Relaxed structures from a DFT study of Be on Os's site at the I2 stacking fault on (0001) in Os (P63/mmc)

They can include metastable forms and reference structures, such as a clean host or a free molecule. Learned potentials proposed many of the starting structures, and made any amorphous part.

A guest at one site (BeOs143), relaxed in r2SCAN:
144
Lattice="8.2144 -4.7426 0 0 9.4852 0 -1.3691 -0.7904 25.9871" pbc="T T T"
Os 6.845 -3.953 2.116
Os 2.737 -1.581 2.114
Os 5.476 -1.582 2.12
Os 1.368 0.79 2.129
Os 4.106 0.791 2.115
Os 6.844 0.79 2.119
Os -0.001 3.161 2.114
Os 2.738 3.16 2.115
Os 5.474 3.161 2.119
Os 1.368 5.534 2.12
Os 4.106 5.532 2.119
Os 0 7.904 2.116
Os 4.106 -2.372 4.28
Os 6.845 -2.372 4.29
Os 0 0 4.276
Os 2.738 0 4.277
Os 5.475 0 4.279
Os 1.368 2.371 4.277
Os 4.106 2.371 4.291
Os 6.844 2.37 4.279
Os -0.001 4.742 4.28
Os 2.737 4.742 4.279
Os 5.475 4.742 4.279
Os 1.369 7.113 4.29
Os 6.851 -3.956 6.447
Os 2.739 -1.574 6.445
Os 4.102 0.786 6.447
Os 6.846 0.791 6.444
Os 0.006 3.16 6.445
Os 2.732 3.16 6.447
Os 4.108 5.533 6.444
Os -0.001 7.911 6.447
Os 5.479 -1.582 6.457
Os 1.369 0.79 6.452
Os 5.475 3.161 6.455
Os 1.369 5.536 6.457
Os 4.11 -2.372 8.582
Os 6.859 -2.378 8.598
Os 0.019 0.011 8.596
Os 2.721 0.011 8.597
Os 5.481 0 8.581
Os 1.37 2.351 8.597
Os 4.096 2.365 8.597
Os 6.844 2.371 8.581
Os 0.001 4.745 8.582
Os 2.74 4.746 8.581
Os 5.475 4.742 8.581
Os 1.37 7.129 8.598
Os 5.467 -1.582 10.744
Os 6.842 0.789 10.737
Os 5.478 3.163 10.744
Os 1.364 5.525 10.744
Os 4.105 5.531 10.737
Os 6.807 -3.97 10.753
Os 2.767 -1.603 10.752
Be 1.374 0.793 10.788
Os 4.136 0.772 10.754
Os -0.004 3.198 10.752
Os 2.737 3.196 10.754
Os -0.034 7.88 10.753
Os 5.502 -3.149 13
Os 1.371 -0.817 12.995
Os 4.094 -0.78 12.983
Os 6.849 -0.811 13
Os -0.022 1.595 12.995
Os 2.766 1.597 12.995
Os 5.459 1.592 13
Os 1.371 3.936 12.983
Os 4.108 3.931 13
Os 6.866 3.964 12.985
Os 0.024 6.34 13
Os 2.723 6.337 13
Os 6.851 -2.375 15.146
Os 4.101 2.367 15.147
Os 1.369 7.121 15.146
Os 4.108 -2.372 15.16
Os 0.004 0.002 15.153
Os 2.733 0.002 15.152
Os 5.477 -0.003 15.161
Os 1.368 2.365 15.152
Os 6.842 2.37 15.16
Os 0 4.744 15.16
Os 2.736 4.744 15.161
Os 5.474 4.74 15.16
Os 5.477 -3.162 17.297
Os 1.369 -0.789 17.301
Os 4.105 -0.789 17.292
Os 6.845 -0.791 17.297
Os 0.001 1.58 17.301
Os 2.736 1.58 17.301
Os 5.475 1.58 17.297
Os 1.369 3.95 17.292
Os 4.106 3.952 17.297
Os 6.848 3.954 17.292
Os 0 6.324 17.297
Os 2.738 6.324 17.297
Os 4.109 -2.371 19.47
Os 6.846 -2.371 19.464
Os 0 0 19.471
Os 2.739 0 19.468
Os 5.477 0 19.47
Os 1.37 2.372 19.468
Os 4.108 2.372 19.464
Os 6.846 2.372 19.468
Os 0.001 4.744 19.47
Os 2.738 4.743 19.47
Os 5.477 4.743 19.468
Os 1.37 7.114 19.464
Os 5.477 -3.162 21.631
Os 1.37 -0.79 21.631
Os 4.108 -0.79 21.626
Os 6.846 -0.79 21.629
Os 0.001 1.581 21.631
Os 2.739 1.581 21.632
Os 5.477 1.581 21.628
Os 1.37 3.953 21.626
Os 4.108 3.953 21.628
Os 6.846 3.953 21.627
Os 0 6.324 21.631
Os 2.739 6.324 21.629
Os 4.108 -2.371 23.787
Os 6.845 -2.371 23.783
Os 0 0 23.792
Os 2.739 0 23.786
Os 5.476 0 23.788
Os 1.369 2.372 23.786
Os 4.107 2.371 23.784
Os 6.845 2.371 23.786
Os 0 4.743 23.787
Os 2.738 4.742 23.788
Os 5.476 4.742 23.786
Os 1.369 7.114 23.783
Os 1.369 -0.791 25.946
Os 4.107 -0.791 25.948
Os 6.845 -0.79 25.95
Os 0 1.581 25.946
Os 5.476 1.581 25.949
Os 1.369 3.952 25.948
Os 4.107 3.952 25.949
Os 6.846 3.952 25.944
Os 2.738 6.323 25.95
Os 5.476 -3.163 25.95
Os 2.737 1.58 25.951
Os -0.001 6.324 25.95

A guest at one site (BeOs143), relaxed in r2SCAN:
144
Lattice="8.2144 -4.7426 0 0 9.4852 0 -1.3691 -0.7904 25.9871" pbc="T T T"
Os 6.844 -3.952 2.118
Os 2.736 -1.58 2.13
Os 5.476 -1.581 2.118
Os 1.37 0.791 2.116
Os 4.106 0.791 2.118
Os 6.845 0.791 2.116
Os 0 3.159 2.13
Os 2.738 3.161 2.118
Os 5.478 3.163 2.131
Os 1.369 5.533 2.118
Os 4.107 5.533 2.116
Os -0.001 7.903 2.118
Os 4.105 -2.371 4.287
Os 6.844 -2.372 4.275
Os -0.001 0 4.294
Os 2.738 0.002 4.276
Os 5.476 0 4.279
Os 1.371 2.37 4.276
Os 4.107 2.371 4.285
Os 6.847 2.369 4.277
Os -0.001 4.741 4.287
Os 2.738 4.742 4.279
Os 5.475 4.745 4.277
Os 1.368 7.113 4.275
Os 6.864 -3.964 6.43
Os 2.729 -1.575 6.449
Os 5.476 -1.579 6.448
Os 1.352 0.78 6.43
Os 4.108 0.79 6.448
Os 6.844 0.79 6.448
Os 0 3.151 6.449
Os 2.738 3.163 6.448
Os 1.37 5.532 6.448
Os 4.106 5.532 6.448
Os -0.001 7.926 6.43
Os 5.487 3.168 6.45
Os 4.106 -2.369 8.583
Os 6.862 -2.379 8.585
Be -0.002 -0.001 8.612
Os 2.722 -0.01 8.586
Os 5.477 0.001 8.584
Os 1.353 2.362 8.586
Os 4.11 2.373 8.582
Os 6.846 2.391 8.586
Os 0.001 4.741 8.583
Os 2.739 4.743 8.584
Os 5.494 4.734 8.586
Os 1.37 7.132 8.585
Os 2.721 -1.579 10.735
Os 5.475 -1.597 10.74
Os 4.092 0.799 10.741
Os 6.855 0.795 10.741
Os -0.007 3.146 10.735
Os 2.738 3.144 10.741
Os 5.48 3.164 10.735
Os 1.354 5.54 10.74
Os 4.116 5.54 10.741
Os 6.821 -3.94 10.775
Os 1.391 0.803 10.777
Os -0.001 7.877 10.775
Os 5.489 -3.171 12.965
Os 1.358 -0.779 12.993
Os 4.125 -0.787 13.004
Os 6.843 -0.774 13.003
Os 0.005 1.566 12.993
Os 2.72 1.57 12.964
Os 5.476 1.569 13.002
Os 1.381 3.966 13.004
Os 4.097 3.958 13.002
Os 6.862 3.962 13
Os -0.002 6.339 12.965
Os 2.751 6.313 13.003
Os 4.103 -2.37 15.161
Os 6.842 -2.372 15.16
Os -0.001 0 15.164
Os 2.738 0 15.159
Os 5.476 -0.001 15.153
Os 1.369 2.371 15.159
Os 4.109 2.372 15.163
Os 6.846 2.37 15.159
Os -0.001 4.739 15.161
Os 2.737 4.742 15.153
Os 5.475 4.744 15.159
Os 1.366 7.111 15.16
Os 5.476 -3.161 17.297
Os 1.37 -0.793 17.299
Os 4.106 -0.791 17.305
Os 6.845 -0.791 17.303
Os -0.001 1.583 17.299
Os 2.739 1.581 17.295
Os 5.476 1.581 17.3
Os 1.368 3.952 17.305
Os 4.107 3.951 17.3
Os 6.843 3.951 17.303
Os 0.001 6.322 17.297
Os 2.737 6.324 17.303
Os 4.108 -2.371 19.47
Os 6.847 -2.372 19.474
Os 0 0 19.467
Os 2.738 0.002 19.469
Os 5.477 0 19.461
Os 1.371 2.37 19.469
Os 4.109 2.372 19.473
Os 6.846 2.373 19.47
Os 0 4.743 19.47
Os 2.739 4.743 19.461
Os 5.478 4.743 19.47
Os 1.369 7.115 19.474
Os 5.477 -3.161 21.628
Os 1.37 -0.79 21.63
Os 4.108 -0.79 21.633
Os 6.846 -0.79 21.632
Os 0.001 1.581 21.63
Os 2.739 1.581 21.628
Os 5.477 1.581 21.63
Os 1.37 3.953 21.633
Os 4.108 3.953 21.63
Os 6.846 3.953 21.642
Os 0.001 6.324 21.628
Os 2.738 6.324 21.632
Os 4.107 -2.371 23.789
Os 6.845 -2.371 23.791
Os 0.001 0.001 23.782
Os 2.738 0.001 23.788
Os 5.476 0 23.785
Os 1.369 2.371 23.788
Os 4.108 2.372 23.792
Os 6.846 2.371 23.784
Os 0 4.742 23.789
Os 2.738 4.743 23.785
Os 5.476 4.743 23.784
Os 1.369 7.114 23.791
Os 5.477 -3.161 25.944
Os 1.368 -0.79 25.945
Os 0 1.58 25.945
Os 2.739 1.581 25.949
Os 5.476 1.582 25.945
Os 4.108 3.951 25.945
Os 0 6.324 25.944
Os 4.107 -0.79 25.952
Os 6.845 -0.791 25.951
Os 1.369 3.952 25.952
Os 6.846 3.952 25.959
Os 2.737 6.324 25.951

A guest at one site (BeOs143), relaxed in r2SCAN:
144
Lattice="8.2144 -4.7426 0 0 9.4852 0 -1.3691 -0.7904 25.9871" pbc="T T T"
Os 6.845 -3.954 2.119
Os 2.738 -1.58 2.118
Os 5.477 -1.582 2.124
Os 1.368 0.79 2.133
Os 4.107 0.788 2.118
Os 6.844 0.79 2.117
Os 0.001 3.161 2.118
Os 2.736 3.162 2.118
Os 5.475 3.161 2.123
Os 1.369 5.534 2.124
Os 4.107 5.532 2.117
Os -0.002 7.905 2.119
Os 4.108 -2.37 4.279
Os 6.851 -2.375 4.284
Os 0.014 0.008 4.27
Os 2.723 0.009 4.269
Os 5.475 -0.001 4.279
Os 1.369 2.354 4.269
Os 4.101 2.368 4.284
Os 6.843 2.373 4.279
Os 0.001 4.743 4.279
Os 2.736 4.743 4.279
Os 5.476 4.74 4.279
Os 1.369 7.121 4.284
Os 6.856 -3.944 6.445
Os 2.729 -1.578 6.446
Os 5.476 -1.581 6.445
Be 1.371 0.791 6.412
Os 4.098 0.798 6.444
Os 6.846 0.791 6.443
Os 2.74 3.15 6.444
Os -0.002 3.153 6.446
Os 5.478 3.162 6.446
Os 1.369 5.532 6.445
Os 4.108 5.533 6.443
Os 0.012 7.909 6.445
Os 4.111 -2.372 8.582
Os 6.853 -2.374 8.577
Os 0.024 0.014 8.589
Os 2.714 0.016 8.589
Os 5.48 -0.001 8.582
Os 1.371 2.343 8.589
Os 4.103 2.369 8.576
Os 6.844 2.371 8.583
Os 0.001 4.746 8.582
Os 2.739 4.746 8.582
Os 5.475 4.742 8.583
Os 1.371 7.122 8.577
Os 6.842 -3.977 10.746
Os 2.755 -1.571 10.747
Os 5.461 -1.575 10.736
Os 1.362 0.786 10.727
Os 4.106 0.764 10.744
Os 6.839 0.787 10.745
Os 0.017 3.171 10.747
Os 2.715 3.174 10.744
Os 5.485 3.167 10.74
Os 1.366 5.517 10.736
Os 4.101 5.529 10.745
Os -0.023 7.914 10.746
Os 5.492 -3.157 12.996
Os 1.373 -0.808 13.004
Os 4.106 -0.787 12.993
Os 6.853 -0.799 12.994
Os -0.013 1.593 13.004
Os 2.759 1.593 13.006
Os 5.468 1.586 12.993
Os 1.371 3.949 12.993
Os 4.107 3.942 12.993
Os 6.85 3.955 12.994
Os 0.012 6.335 12.996
Os 2.734 6.335 12.994
Os 4.106 -2.373 15.161
Os 6.844 -2.372 15.16
Os 0 0 15.16
Os 2.736 0 15.157
Os 5.477 -0.001 15.162
Os 1.368 2.37 15.157
Os 4.107 2.371 15.161
Os 6.844 2.369 15.16
Os -0.002 4.743 15.161
Os 2.737 4.743 15.162
Os 5.473 4.742 15.16
Os 1.368 7.113 15.16
Os 5.476 -3.163 17.302
Os 1.368 -0.79 17.302
Os 4.106 -0.791 17.299
Os 6.845 -0.79 17.302
Os 0 1.58 17.302
Os 2.736 1.58 17.302
Os 5.476 1.58 17.3
Os 1.368 3.952 17.299
Os 4.106 3.953 17.3
Os 6.846 3.952 17.298
Os -0.002 6.324 17.302
Os 2.738 6.323 17.302
Os 4.108 -2.37 19.472
Os 6.846 -2.371 19.469
Os 0 0 19.479
Os 2.739 0 19.47
Os 5.476 0 19.472
Os 1.37 2.372 19.47
Os 4.108 2.372 19.469
Os 6.845 2.372 19.47
Os 0.002 4.743 19.472
Os 2.738 4.743 19.472
Os 5.477 4.742 19.47
Os 1.37 7.114 19.469
Os 5.476 -3.162 21.634
Os 1.37 -0.79 21.63
Os 4.108 -0.791 21.632
Os 6.846 -0.789 21.633
Os 0.001 1.582 21.63
Os 2.739 1.581 21.634
Os 5.477 1.582 21.632
Os 1.369 3.953 21.632
Os 4.108 3.952 21.632
Os 6.846 3.953 21.63
Os 0 6.323 21.634
Os 2.739 6.324 21.633
Os 4.108 -2.372 23.79
Os 6.845 -2.371 23.785
Os 0 0 23.798
Os 2.738 0.001 23.785
Os 5.476 0 23.791
Os 1.37 2.371 23.785
Os 4.107 2.371 23.789
Os 6.846 2.372 23.786
Os 0 4.743 23.79
Os 2.738 4.743 23.791
Os 5.477 4.743 23.786
Os 1.369 7.114 23.785
Os 1.37 -0.791 25.949
Os 0 1.582 25.949
Os 6.844 3.952 25.948
Os 5.477 -3.163 25.958
Os 4.107 -0.791 25.951
Os 6.845 -0.79 25.951
Os 2.737 1.58 25.959
Os 5.477 1.581 25.95
Os 1.369 3.952 25.951
Os 4.107 3.952 25.95
Os 0 6.325 25.958
Os 2.738 6.323 25.951

A guest at one site (BeOs143), relaxed in r2SCAN:
144
Lattice="8.2144 -4.7426 0 0 9.4852 0 -1.3691 -0.7904 25.9871" pbc="T T T"
Os 6.854 -3.944 2.116
Os 2.727 -1.578 2.116
Os 5.474 -1.58 2.115
Be 1.37 0.791 2.122
Os 4.097 0.798 2.116
Os 6.845 0.79 2.116
Os 2.74 3.149 2.116
Os -0.003 3.151 2.116
Os 5.477 3.162 2.115
Os 1.369 5.53 2.115
Os 4.107 5.532 2.116
Os 0.011 7.908 2.116
Os 4.107 -2.371 4.273
Os 6.852 -2.375 4.266
Os 0.014 0.008 4.285
Os 2.723 0.008 4.285
Os 5.476 -0.001 4.273
Os 1.369 2.354 4.285
Os 4.1 2.367 4.265
Os 6.844 2.372 4.273
Os 0 4.742 4.273
Os 2.737 4.743 4.273
Os 5.476 4.741 4.273
Os 1.369 7.122 4.266
Os 6.847 -3.953 6.443
Os 2.739 -1.579 6.444
Os 5.479 -1.582 6.434
Os 1.369 0.79 6.426
Os 4.107 0.79 6.443
Os 6.846 0.791 6.442
Os 0.002 3.162 6.444
Os 2.737 3.162 6.443
Os 5.475 3.161 6.436
Os 1.369 5.536 6.434
Os 4.108 5.534 6.442
Os 0 7.906 6.443
Os 4.109 -2.371 8.581
Os 6.846 -2.371 8.574
Os 0 0 8.583
Os 2.739 0 8.584
Os 5.477 0.001 8.581
Os 1.37 2.372 8.584
Os 4.107 2.371 8.573
Os 6.847 2.372 8.581
Os 0.001 4.744 8.581
Os 2.739 4.742 8.581
Os 5.478 4.744 8.581
Os 1.37 7.115 8.574
Os 6.844 -3.961 10.749
Os 5.469 -1.578 10.741
Os 1.362 0.787 10.732
Os 4.106 0.782 10.749
Os 6.839 0.787 10.741
Os 2.731 3.165 10.749
Os 5.476 3.162 10.744
Os 1.368 5.525 10.741
Os 4.101 5.53 10.741
Os -0.008 7.908 10.749
Os 2.74 -1.58 10.75
Os 0.001 3.163 10.75
Os 5.485 -3.16 13.002
Os 1.377 -0.798 13
Os 4.108 -0.789 12.995
Os 6.852 -0.795 12.999
Os -0.002 1.592 13
Os 2.746 1.585 13.003
Os 5.475 1.587 12.998
Os 4.112 3.948 12.998
Os 1.37 3.952 12.995
Os 6.845 3.952 12.995
Os 0.006 6.33 13.002
Os 2.738 6.332 12.999
Os 4.107 -2.372 15.162
Os 6.844 -2.372 15.161
Os -0.001 -0.001 15.167
Os 2.737 0 15.161
Os 5.475 -0.001 15.162
Os 1.369 2.37 15.161
Os 4.106 2.37 15.162
Os 6.845 2.37 15.161
Os -0.001 4.743 15.162
Os 2.737 4.742 15.162
Os 5.475 4.743 15.161
Os 1.368 7.114 15.161
Os 5.475 -3.163 17.306
Os 1.369 -0.79 17.301
Os 4.107 -0.791 17.302
Os 6.844 -0.79 17.304
Os 0 1.58 17.301
Os 2.737 1.58 17.306
Os 5.476 1.58 17.303
Os 1.368 3.952 17.302
Os 4.106 3.953 17.303
Os 6.845 3.952 17.3
Os -0.001 6.323 17.306
Os 2.738 6.322 17.304
Os 4.109 -2.371 19.474
Os 6.846 -2.372 19.468
Os 0 0 19.485
Os 2.738 0.001 19.469
Os 5.477 0 19.476
Os 1.37 2.371 19.469
Os 4.108 2.371 19.473
Os 6.846 2.373 19.469
Os 0.001 4.744 19.474
Os 2.739 4.743 19.476
Os 5.478 4.743 19.469
Os 1.369 7.114 19.468
Os 5.478 -3.162 21.644
Os 1.371 -0.791 21.632
Os 4.108 -0.79 21.633
Os 6.845 -0.79 21.634
Os 0.001 1.582 21.632
Os 2.738 1.581 21.645
Os 5.478 1.581 21.634
Os 1.37 3.952 21.633
Os 4.108 3.953 21.634
Os 6.845 3.952 21.632
Os 0.001 6.325 21.644
Os 2.738 6.323 21.634
Os 4.108 -2.372 23.796
Os 6.847 -2.371 23.787
Os 0 0 23.803
Os 2.738 -0.002 23.787
Os 5.476 0 23.79
Os 1.367 2.372 23.787
Os 4.107 2.371 23.795
Os 6.844 2.373 23.788
Os 0 4.744 23.796
Os 2.738 4.743 23.79
Os 5.477 4.741 23.788
Os 1.37 7.115 23.787
Os -1.353 -0.781 25.939
Os 1.353 -0.781 25.938
Os 6.846 -0.79 25.95
Os 0.001 1.562 25.938
Os 5.475 1.581 25.95
Os 4.107 3.951 25.95
Os 2.739 6.324 25.95
Os 5.483 -3.166 25.956
Os 4.108 -0.791 25.95
Os 2.731 1.577 25.956
Os 1.369 3.953 25.95
Os 0 6.332 25.956

A guest at one site (BeOs143), relaxed in r2SCAN:
144
Lattice="8.2144 -4.7426 0 0 9.4852 0 -1.3691 -0.7904 25.9871" pbc="T T T"
Os 6.86 -3.962 2.123
Os 2.731 -1.577 2.106
Os 5.474 -1.582 2.113
Os 1.352 0.781 2.122
Os 4.106 0.792 2.114
Os 6.845 0.789 2.114
Os -0.001 3.153 2.106
Os 2.739 3.16 2.114
Os 5.482 3.165 2.106
Os 1.367 5.532 2.113
Os 4.106 5.534 2.114
Os -0.002 7.922 2.123
Os 4.105 -2.371 4.266
Os 6.843 -2.373 4.276
Os -0.001 0 4.256
Os 2.737 0.002 4.274
Os 5.475 0 4.272
Os 1.37 2.369 4.274
Os 4.107 2.371 4.269
Os 6.847 2.37 4.275
Os -0.001 4.74 4.266
Os 2.738 4.742 4.272
Os 5.475 4.745 4.275
Os 1.366 7.113 4.276
Os 6.845 -3.952 6.442
Os 2.738 -1.58 6.432
Os 5.477 -1.58 6.441
Os 1.37 0.791 6.443
Os 4.108 0.789 6.441
Os 6.845 0.791 6.442
Os 0 3.161 6.432
Os 2.737 3.163 6.441
Os 5.478 3.163 6.432
Os 1.371 5.533 6.441
Os 4.108 5.533 6.442
Os 0 7.904 6.442
Os 4.107 -2.37 8.582
Os 6.846 -2.371 8.586
Os 0.001 0.001 8.574
Os 2.738 0 8.585
Os 5.477 0 8.581
Os 1.37 2.371 8.585
Os 4.109 2.372 8.582
Os 6.846 2.373 8.586
Os 0.001 4.742 8.582
Os 2.739 4.743 8.581
Os 5.478 4.742 8.586
Os 1.369 7.115 8.586
Os 6.838 -3.949 10.747
Os 2.732 -1.584 10.741
Os 5.474 -1.584 10.743
Os 4.103 0.79 10.744
Os 6.844 0.79 10.745
Os -0.006 3.158 10.741
Os 2.736 3.158 10.744
Os 5.469 3.157 10.741
Os 1.365 5.532 10.743
Os 4.106 5.532 10.745
Os -0.001 7.897 10.747
Os 1.368 0.79 10.752
Os 5.478 -3.161 12.998
Os 1.371 -0.785 12.999
Os 4.113 -0.787 13.003
Os 6.848 -0.785 13.002
Os 0.006 1.58 12.999
Os 2.738 1.581 12.998
Os 5.482 1.58 13
Os 1.375 3.955 13.003
Os 4.109 3.957 13
Os 6.851 3.956 13.012
Os 0.002 6.325 12.998
Os 2.744 6.322 13.002
Os 4.105 -2.371 15.164
Os 6.844 -2.371 15.165
Os -0.001 -0.001 15.16
Os 2.738 0 15.163
Os 5.475 -0.001 15.163
Os 1.368 2.371 15.163
Os 4.107 2.371 15.165
Os 6.845 2.371 15.16
Os -0.001 4.741 15.164
Os 2.737 4.742 15.163
Os 5.476 4.742 15.16
Os 1.368 7.113 15.165
Os 5.476 -3.161 17.3
Os 1.368 -0.791 17.3
Os 4.107 -0.791 17.306
Os 6.845 -0.792 17.306
Os -0.001 1.58 17.3
Os 2.739 1.582 17.304
Os 5.476 1.581 17.301
Os 1.369 3.952 17.306
Os 4.107 3.951 17.301
Os 6.846 3.952 17.314
Os 0 6.323 17.3
Os 2.737 6.324 17.306
Os 4.108 -2.371 19.475
Os 6.846 -2.373 19.484
Os 0.003 0.001 19.471
Os 2.739 0.001 19.474
Os 5.477 0.001 19.474
Os 1.37 2.371 19.474
Os 4.11 2.373 19.485
Os 6.846 2.37 19.471
Os 0.001 4.743 19.475
Os 2.74 4.743 19.474
Os 5.476 4.744 19.471
Os 1.368 7.115 19.484
Os 5.477 -3.163 21.633
Os 1.369 -0.788 21.633
Os 4.108 -0.79 21.632
Os 6.846 -0.792 21.641
Os 0.002 1.58 21.633
Os 2.74 1.582 21.64
Os 5.48 1.581 21.633
Os 1.37 3.953 21.632
Os 4.109 3.955 21.633
Os 6.847 3.953 21.646
Os -0.001 6.324 21.633
Os 2.737 6.325 21.641
Os 4.106 -2.37 23.788
Os 6.845 -2.38 23.796
Os -0.016 -0.009 23.78
Os 2.74 0.001 23.788
Os 5.476 -0.002 23.788
Os 1.371 2.372 23.788
Os 4.115 2.376 23.795
Os 6.845 2.392 23.78
Os 0 4.741 23.788
Os 2.737 4.743 23.788
Os 5.494 4.732 23.78
Os 1.361 7.118 23.796
Os 5.486 -3.163 25.946
Os 1.361 -0.798 25.946
Os 4.107 -0.79 25.948
Os 6.845 -0.789 25.947
Os -0.011 1.578 25.946
Os 2.737 1.58 25.947
Os 5.473 1.591 25.947
Os 4.115 3.944 25.947
Os 1.369 3.952 25.948
Os 0.003 6.332 25.946
Os 2.739 6.323 25.947
Be 6.843 3.951 25.954
